DFT results

Formula & Symmetry & Case & Method & E(ε) − E(0) [meV per atom] & Stress along the uniaxial loading direction (positive for tension) [GPa] \\
\hline
ScTaO4 & Pnc2 & -0.8% uniaxial strain along [001] & DFT-PBEsol & 0.395 & -1.392 \\